Calculated properties

amorphous In-Ga oxide (In:Ga = 3:1), In atom (bonded to 6 O; 2.74 Å from the defect) at interstitial H (charge +1; as a hydroxyl; nearest metals Ga at 2.5 Å, In at 2.7 Å, Ga at 2.9 Å, Ga at 3.2 Å and In at 3.2 Å) | HSE06 on r2SCAN geometries (remark: such values missed their lab check, which had only other elements; a learned potential made the glass) | ¹¹⁵In quadrupolar coupling constant C_Q -182 MHz
amorphous mixed oxide of indium, gallium and zinc in the atomic proportions 10:1:1, In atom (with a share of the trapped electrons; neighbours O at 2.06, 2.15, 2.30 and 2.40 Å; H at 1.75 Å; nearest metal Ga at 3.24 Å; 1.75 Å from the defect) at an O vacancy holding one H (charge -1; as H on metal; the missing O was bonded to 3 In; nearest metals Ga at 1.6 Å, In at 2.1 Å, In at 2.1 Å, In at 2.2 Å and In at 3.9 Å) | LAK on r2SCAN geometries (remark: such values missed their lab check, which had only other elements; a learned potential made the glass; it may ionize in a larger cell; metals trap two of the electrons, and in HSE06 such forms are almost never as stable as charge +1) | ¹¹⁵In quadrupolar coupling constant C_Q -473 MHz | quadrupole asymmetry parameter η 0.31
amorphous mixed oxide of indium, gallium and zinc in the atomic proportions 4:1:1, In atom (bonded to 6 O; to 5 O without the defect; 2.72 Å from the defect) at an O vacancy (charge +2; the missing O was bonded to 4 In; nearest metals In at 2.2 Å, In at 2.2 Å, In at 2.7 Å, In at 3.4 Å and In at 3.7 Å) | r²SCAN (remark: such values missed their lab check, which had only other elements; a learned potential made the glass; includes a lasting rearrangement of the glass; the sign means little, as η is near 1) | ¹¹⁵In quadrupolar coupling constant C_Q 328 MHz | quadrupole asymmetry parameter η 0.93
non-crystalline InGaZnO4, In atom (bonded to 6 O at 2.09 to 2.35 Å), quenched sample no. 8, free of defects | HSE06 on r2SCAN geometries (remark: such values missed their lab check, which had only other elements; a learned potential made the glass) | ¹¹⁵In quadrupolar coupling constant C_Q 148 MHz
amorphous mixed oxide of indium, gallium and zinc in the atomic proportions 2:1:1, In atom (bonded to 6 O; to 5 O without the defect; 3.65 Å from the defect) at an O vacancy holding one H (charge -1; as H on metal; the missing O was bonded to 1 In, 1 Ga and 2 Zn; nearest metals In at 1.8 Å, Zn at 2.0 Å, Zn at 2.3 Å, Ga at 2.7 Å and Ga at 3.5 Å) | HSE06 on r2SCAN geometries (remark: such values missed their lab check, which had only other elements; a learned potential made the glass; it may ionize in a larger cell; metals trap two of the electrons, and in HSE06 such forms are almost never as stable as charge +1) | ¹¹⁵In quadrupolar coupling constant C_Q 201 MHz
amorphous In-Zn oxide (In:Zn = 5:1), In atom (bonded to 5 O; 2.71 Å from the defect) at interstitial H (charge -1; as a hydroxyl; nearest metals Zn at 2.4 Å, Zn at 2.5 Å, In at 2.7 Å, In at 2.7 Å and In at 3.5 Å) | LAK on r2SCAN geometries (remark: such values missed their lab check, which had only other elements; a learned potential made the glass; it may ionize in a larger cell; metals trap two of the electrons, and in HSE06 such forms are almost never as stable as charge +1; includes a lasting rearrangement of the glass) | ¹¹⁵In quadrupolar coupling constant C_Q -348 MHz
amorphous mixed oxide of indium, gallium and zinc in the atomic proportions 2:1:2, In atom (bonded to 6 O; 2.78 Å from the defect) at an O vacancy holding one H (charge -1; as H on metal; the missing O was bonded to 3 In and 1 Ga; nearest metals Ga at 1.6 Å, In at 2.2 Å, In at 2.4 Å, In at 2.5 Å and Ga at 3.4 Å) | LAK on r2SCAN geometries (remark: such values missed their lab check, which had only other elements; a learned potential made the glass; it may ionize in a larger cell; metals trap two of the electrons, and in HSE06 such forms are almost never as stable as charge +1; includes a lasting rearrangement of the glass) | ¹¹⁵In quadrupolar coupling constant C_Q -207 MHz
amorphous mixed oxide of indium, gallium and zinc in the atomic proportions 3:1:2, In atom (bonded to 5 O at 2.02 to 2.23 Å), quenched sample no. 3, free of defects | r2SCAN with semicore states (remark: such values missed their lab check, which had only other elements; a learned potential made the glass) | ¹¹⁵In quadrupolar coupling constant C_Q -202 MHz